Calculated properties

At the HSE level, monoclinic P21/c Hf₀.₅Zr₀.₅O₂ with 3.12% Ca substitution on the cation sublattice and, on the O sublattice, 1.56% charge-compensating plus 1.56% uncompensated vacancies (stress-free, one quasi-random Zr16Hf15CaO62 cell) (remark: not checked against measurements) shows a shortest pseudocubic lattice parameter of 5.147 angstrom, a pseudocubic lattice parameter bpc, with apc ≤ bpc ≤ cpc of 5.187 angstrom and a largest pseudocubic lattice parameter of 5.318 angstrom.